Calculated properties

Y₂PdAu (P2₁/m) was studied in r2SCAN, where its ρ × λ (worst axis) equals 26.0 ×10⁻¹⁶ Ω m².